orthorhombic Ca2PbS3 [Cmcm, No. 63] was studied in r2SCAN+rVV10, where its theoretical E_gap equals 1.86 eV.

Within r2SCAN+rVV10, a (010)-oriented orthorhombic K2CuInSb2 surface [Ibam, No. 72] is found to have a surface energy per unit area of 0.21 J m⁻².

Within r2SCAN, orthorhombic RhSbSe [Pbca, No. 61] is found to have a net magnetic moment μ of 0.00 Bohr magnetons per atom.

orthorhombic Pd3S [Cmcm, No. 63] was studied in isotropic Eliashberg theory in r2SCAN, where its isotropic Eliashberg T_c equals 0.0 K.

Within r2SCAN, a (211)-oriented half-Heusler MnAuSn surface is found to have a surface energy per unit area of 1.06 J m⁻².

Within r2SCAN, a (301)-oriented orthorhombic ZnGaAs3 surface [Pnn2, No. 34] is found to have a surface energy per unit area of 0.60 J m⁻².

Within r2SCAN, tetragonal Ir2FeSn [I4/mmm, No. 139] is found to have a maximum on-site magnetic moment of 3.40 Bohr magnetons, a magnetization of 0.79 T, a magnitude of the spin polarization at the Fermi level of 2 % and an energy of the lowest non-ferromagnetic order relative to the ferromagnetic state of 85 meV per magnetic atom.

a (310)-oriented monoclinic ScTiO3 surface [Cc, No. 9] was studied in r2SCAN, where its surface energy per unit area equals 1.52 J m⁻².

Within r2SCAN+U, SnGeO4 [Cmmm] (no spin) is found to have a heat of formation of -1.89 eV atom⁻¹.

Ti3Nb3Sb2 [R32] (spin-orbit: if heavy) was studied in Eliashberg theory (on r2SCAN's linear response, with PBEsol's spin-orbit correction), where its coherence length ξ of the defect-free superconductor from r2SCAN, with any correction for spin-orbit interaction equals 21 nm, its r2SCAN pairing gap variation over the Fermi surface, with spin-orbit correction if any equals 29 %, its λ⟨ω²⟩ (r2SCAN, with any SOC correction) equals 337 meV² and its superconducting thermodynamic critical field B_c at T = 0 K equals 143 mT.

Within Meep, on r2SCAN with the gap of HSE06, monoclinic PbLaBi3Nb2O11Te [P21, No. 4] (gap: HSE06, wavelength: 273, period: 110, width: 33, height: 165) is found to have a wire-grid polarizer extinction ratio at 273 nm of 39.3 dB and a wire-grid transmittance T at λ = 273 nm of 37 %.

SnS [Ama2] (temperature: 600, bands: hse06, carriers: holes, doping: 19) was studied in perturbation theory (r2SCAN), where its high-frequency dielectric constant used as input to AMSET equals 14.0.

Within Boltzmann equation in r2SCAN, rhombohedral MgZrO3 [R3c, No. 161] is found to have a relative coherence contribution to the lattice thermal conductivity at 300 K (BTE, r2SCAN) of 3.54 %, a κ_L anisotropy (max/min) at 300 K from the r²SCAN phonon BTE of 1.10, a smallest eigenvalue of the κ_L tensor at 300 K (r2SCAN-BTE) of 10.27 W/m-K, a r2SCAN BTE mode-averaged phonon linewidth normalized by frequency at 300 K of 1.51 % and an average κ_L at 300 K (BTE, r2SCAN) of 10.60 W/m-K.

orthorhombic HoCo2CuB2 [Cmmm, No. 65] was studied in r2SCAN, where its heat of formation equals -0.30 eV atom⁻¹.

PdAu [I41/amd] was studied in PBEsol, where its electrical resistivity due to phonon scattering at 300 K along the least resistive direction, with spin-orbit interaction equals 4.27 micro-ohm cm, its maximum-to-minimum directional resistivity ratio including the spin-orbit interaction equals 1.13, its Ziman electron-phonon resistivity at 77 K with SOC equals 0.80 micro-ohm cm, its temperature coefficient of the phonon-limited resistivity at 300 K with spin-orbit coupling equals 0.352 % per K, its electron transport lifetime τ_tr at 300 K (Drude model, SOC included) equals 43.2 fs and its unscreened plasma energy ħω_p (PBEsol, spin-orbit interaction included) equals 5.05 eV.

trigonal TiVC2 [P-3m1, No. 164] (spin-orbit: if heavy) was studied in anisotropic Eliashberg theory in r2SCAN, where its anisotropic Eliashberg Tc with the r2SCAN functional (incl. SOC correction, if any) equals 15.7 K.